According to r2SCAN, HfWO₅ [Pm] (remark: doubtful: the average over energy may be far from the value at the Fermi level itself, and can even change the other way) has an electronic DOS in a window of about ±0.4 eV centered on the Fermi energy of 0.004 states/eV per atom.
At the PBE level, a neutral calcium monovacancy in CaZn₂Sb₂ [P3̄m1] (simulation box of 30 atoms) shows an electronic DOS in a window of about ±0.4 eV centered on the Fermi energy of 0.213 states/eV per atom.
According to WC, ordered Hf₀.₅Zr₀.₅C [R3̄m] has an electronic DOS in a window of about ±0.4 eV centered on the Fermi energy of 0.157 states/eV per atom.
According to rSCAN, a neutral native cobalt interstitial in CaCoAuAl₉ [P6̄m2] (simulation box of 24 atoms) has an electronic DOS in a window of about ±0.4 eV centered on the Fermi energy of 0.298 states/eV per atom.